Calculated properties

[transition-state theory on PBEsol with r2SCAN+rVV10's prefactor] individual Fe atom on an uncovered GaN(101̄0) substrate (remark: the same calculation in r2SCAN+rVV10 missed its lab check on barriers; the adatom is metastable, as it's lower once it enters or rearranges the surface): hop frequency per pathway in the easiest direction at 25 °C = 8.2e+07 s⁻¹, hop frequency per pathway in the easiest direction at 100 °C = 6.6e+08 s⁻¹, hop frequency per pathway in the easiest direction at 250 °C = 7.2e+09 s⁻¹, hop frequency per pathway in the easiest direction at 400 °C = 2.7e+10 s⁻¹
[RPBE on r2SCAN geometries] OsAl (Pm-3m), Ru migration by the vacancy mechanism, on Al's site, paired with a vacancy of Al, rich limits set by the pure elements or spontaneous vacancies, ignoring other compounds (remark: the same calculation in r2SCAN missed its lab check; an upper bound; diffusion in real samples may be far faster): Q with thermal equilibrium vacancies (Os-rich limit) = 5.48 eV, Q with thermal equilibrium vacancies (Al-rich limit) = 6.20 eV
[r2SCAN on r2SCAN+rVV10 geometries] amorphous HfO₂ with 6.7 OH groups/nm², Cl atom (bonded to Si; accepting an H bond from O; one of 2 alike) of intact adsorbed Si2Cl6, surface coverage 0.84 nm⁻² (remark: one small patch, and a learned potential made the glass; at best metastable, as a reacted form is lower): ground-state q_Bader(Cl) = -0.74 e, Bader charge of Cl with the core hole (hole charge included) = -0.01 e, increase in the adsorbate's Bader electron population with the core hole (an overestimate of the charge transfer) = 0.14, max–min spread in initial-state Cl 2p3/2 chemical shifts among like atoms = 0.31 eV
[DFT (r2SCAN)] bulk GaN (P63mc) in which antimony occupies 2.78% of the nitrogen positions (impurity density 1.2×10²¹ cm⁻³), neutral dopants arranged periodically, fixed undoped r2SCAN cell, without spin-orbit interaction (remark: the same calculation in HSE06 missed its lab check; other states lie between the host-like edges): theoretical shift in bandgap energy from the undoped to the doped crystal (host-like band edges) = 0.197 eV
[r2SCAN-D4//ωB97X-D3(BJ)] gas-phase abstraction Ir(MeCp)(chd) + Cl → Ir(cyclo[CH2CHCHCHCHCH])(MeCp) + HCl, chd: 1,3-cyclohexadiene (remark: the same calculation in ωB97M-V missed its lab check on transition metals' reaction enthalpies): Δ_rH(298 K) = -75.6 kJ mol⁻¹
[r2SCAN ΔSCF] amorphous 2:3:1 indium-gallium-zinc oxide, O atom (neighbours Ga at 1.82 Å (which has 5 O), Ga at 1.86 Å (5 O), In at 2.07 Å (5 O); 3.01 Å from the defect) at an O vacancy (charge 0; the missing O was bonded to 1 In and 2 Ga; nearest metals Ga at 1.6 Å, Ga at 1.6 Å, In at 2.3 Å, Ga at 3.5 Å and Ga at 3.8 Å) (remark: not checked against measurements; a learned potential made the glass): ΔE_B(O 1s) with respect to the pristine-film O average = -0.32 eV
[r2SCAN + T-matrix and Boltzmann transport] ZnInGaO4 (R3m), P on O's site, ordered model, (3 Ga + 1 Zn)-coordinated O site, charge +1, P relaxed off the site, no free-carrier scattering, 1e20 defects/cm³ (remark: this method missed its lab check on dopants that give free carriers; the defect's scattering is probably a little low; the real, disordered material conducts heat much less well): phonon thermal conductivity parallel to the c-axis at T = 300 K = 14.2 W/(m·K)
[r2SCAN+rVV10] Br-covered GaAs(110) at a coverage of 5.9 Br atoms/nm², starting from the clean surface, periodic surface cell, 1.35 nm² in area (remark: a rebuilt layer, which a real surface needn't reach): average Bader charge, before surface modification, on surface Ga atoms that receive 1 added Br = 0.70 e, post-modification mean Bader charge of surface Ga bound to 1 added Br = 0.85 e, mean interatomic distance, prior to modification, along the Ga–As back bonds that stay intact, for surface Ga binding 1 added Br = 2.438 Å, d_bb(Ga–As), mean over intact back bonds, after modification, surface Ga bonded to 1 added Br = 2.439 Å